Relaxed structures from a DFT study of Ir(MeCp)(cod) adsorbed on Ir(111) precovered with 3.7 NH per nm²

They can include metastable forms and reference structures, such as a clean host or a free molecule. Learned potentials proposed many of the starting structures, and made any amorphous part.

A slab (C14H25Ir151N6), relaxed in rev-vdW-DF2 with the first 100 atoms held:
196
Lattice="13.643 0 0 -6.8215 11.8152 0 0 0 32.5" pbc="T T F"
Ir 1.364 0.788 6
Ir 4.093 0.788 6
Ir 6.822 0.788 6
Ir 9.55 0.788 6
Ir 12.279 0.788 6
Ir 0 3.151 6
Ir 2.729 3.151 6
Ir 5.457 3.151 6
Ir 8.186 3.151 6
Ir 10.914 3.151 6
Ir -1.364 5.514 6
Ir 1.364 5.514 6
Ir 4.093 5.514 6
Ir 6.822 5.514 6
Ir 9.55 5.514 6
Ir -2.729 7.877 6
Ir 0 7.877 6
Ir 2.729 7.877 6
Ir 5.457 7.877 6
Ir 8.186 7.877 6
Ir -4.093 10.24 6
Ir -1.364 10.24 6
Ir 1.364 10.24 6
Ir 4.093 10.24 6
Ir 6.822 10.24 6
Ir 0 0 8.228
Ir 2.729 0 8.228
Ir 5.457 0 8.228
Ir 8.186 0 8.228
Ir 10.914 0 8.228
Ir -1.364 2.363 8.228
Ir 1.364 2.363 8.228
Ir 4.093 2.363 8.228
Ir 6.822 2.363 8.228
Ir 9.55 2.363 8.228
Ir -2.729 4.726 8.228
Ir 0 4.726 8.228
Ir 2.729 4.726 8.228
Ir 5.457 4.726 8.228
Ir 8.186 4.726 8.228
Ir -4.093 7.089 8.228
Ir -1.364 7.089 8.228
Ir 1.364 7.089 8.228
Ir 4.093 7.089 8.228
Ir 6.822 7.089 8.228
Ir -5.457 9.452 8.228
Ir -2.729 9.452 8.228
Ir 0 9.452 8.228
Ir 2.729 9.452 8.228
Ir 5.457 9.452 8.228
Ir 0 1.575 10.456
Ir 2.729 1.575 10.456
Ir 5.457 1.575 10.456
Ir 8.186 1.575 10.456
Ir 10.914 1.575 10.456
Ir -1.364 3.938 10.456
Ir 1.364 3.938 10.456
Ir 4.093 3.938 10.456
Ir 6.822 3.938 10.456
Ir 9.55 3.938 10.456
Ir -2.729 6.301 10.456
Ir 0 6.301 10.456
Ir 2.729 6.301 10.456
Ir 5.457 6.301 10.456
Ir 8.186 6.301 10.456
Ir -4.093 8.664 10.456
Ir -1.364 8.664 10.456
Ir 1.364 8.664 10.456
Ir 4.093 8.664 10.456
Ir 6.822 8.664 10.456
Ir -5.457 11.028 10.456
Ir -2.729 11.028 10.456
Ir 0 11.028 10.456
Ir 2.729 11.028 10.456
Ir 5.457 11.028 10.456
Ir 1.364 0.788 12.684
Ir 4.093 0.788 12.684
Ir 6.822 0.788 12.684
Ir 9.55 0.788 12.684
Ir 12.279 0.788 12.684
Ir 0 3.151 12.684
Ir 2.729 3.151 12.684
Ir 5.457 3.151 12.684
Ir 8.186 3.151 12.684
Ir 10.914 3.151 12.684
Ir -1.364 5.514 12.684
Ir 1.364 5.514 12.684
Ir 4.093 5.514 12.684
Ir 6.822 5.514 12.684
Ir 9.55 5.514 12.684
Ir -2.729 7.877 12.684
Ir 0 7.877 12.684
Ir 2.729 7.877 12.684
Ir 5.457 7.877 12.684
Ir 8.186 7.877 12.684
Ir -4.093 10.24 12.684
Ir -1.364 10.24 12.684
Ir 1.364 10.24 12.684
Ir 4.093 10.24 12.684
Ir 6.822 10.24 12.684
Ir 2.73 0.002 14.905
Ir 5.457 0.003 14.861
Ir 8.187 0.004 14.908
Ir 10.912 0.003 14.871
Ir 13.638 0.001 14.901
Ir 1.365 2.363 14.882
Ir 4.095 2.356 14.928
Ir 6.806 2.362 14.915
Ir 9.557 2.368 14.905
Ir 12.28 2.351 14.914
Ir 0.003 4.732 14.908
Ir 2.737 4.728 14.915
Ir 5.459 4.728 14.861
Ir 8.183 4.728 14.908
Ir 10.911 4.726 14.891
Ir -1.365 7.08 14.899
Ir 1.364 7.088 14.868
Ir 4.092 7.082 14.908
Ir 6.828 7.08 14.913
Ir 9.548 7.088 14.895
Ir 0.001 9.45 14.906
Ir -5.46 9.456 14.896
Ir -2.724 9.459 14.899
Ir 2.729 9.452 14.907
Ir 5.454 9.456 14.897
Ir 5.446 1.56 17.138
Ir 8.192 1.63 17.062
Ir 10.922 1.634 17.144
Ir -1.321 3.911 17.081
Ir 1.364 3.957 17.073
Ir 2.73 6.303 17.149
Ir -1.409 8.63 17.055
Ir 4.131 8.648 17.066
Ir -4.101 8.726 17.076
Ir 6.826 8.674 17.073
Ir -0.015 1.606 17.168
Ir 2.724 1.609 17.169
Ir 4.043 3.917 17.155
Ir 6.827 3.906 17.165
Ir 9.544 3.917 17.171
Ir -2.692 6.322 17.178
Ir -0.06 6.275 17.16
Ir 8.191 6.349 17.167
Ir 5.459 6.354 17.151
Ir 1.36 8.719 17.176
Ir -5.465 11.001 17.169
Ir -2.728 10.99 17.152
Ir 0.047 10.998 17.163
Ir 2.678 11.002 17.173
Ir 5.465 10.993 17.166
N 10.897 0.019 18.357
N 1.349 0.793 18.402
N 5.444 4.741 18.361
N 9.561 5.526 18.397
N 1.333 7.095 18.369
N -1.348 11.783 18.376
H 10.893 0.044 19.383
H 1.345 0.768 19.426
H 5.438 4.761 19.385
H 9.57 5.522 19.421
H 1.322 7.085 19.393
H -1.276 11.742 19.423
H 7.606 0.956 19.514
H -3.186 9.261 19.744
H -0.855 9.314 19.999
H -3.533 11.528 20.006
C 7.708 0.73 20.577
H 5.875 2.825 20.606
H 2.02 10.602 20.57
C -2.922 9.604 20.76
C -1.402 9.582 20.915
C -3.486 11.014 20.982
C 1.558 11.407 21.141
H 7.229 3.684 21.384
H -4.527 10.973 21.363
C 6.516 2.851 21.502
H -3.377 8.877 21.451
C 7.247 1.554 21.653
H 4.072 1.107 21.809
Ir -0.543 11.312 21.842
C 4.215 0.022 21.906
H 0.19 8.722 22.104
C -0.78 9.234 22.166
H 5.887 3.066 22.377
C 1.59 11.578 22.575
C 7.706 0.957 22.882
C -2.178 11.356 23.197
H 2.043 10.899 23.293
H -2.029 7.911 23.355
C -1.559 8.911 23.429
H -3.59 9.724 23.355
C -2.601 9.996 23.753
H 7.514 1.347 23.88
H 4.813 0.306 23.962
H -0.835 8.849 24.258
H -2.727 10.075 24.844
